Simulation summary

Calculations on TaVO5 (space group Pm) with DFT (PBE) yield a ΔHf of -2.5 eV atom⁻¹.
Calculations on TaWO5 (space group #38) with r2SCAN meta-GGA (remark: doubtful: it includes the strain energy of another functional's geometry) yield a ΔHf of -2.6 eV atom⁻¹.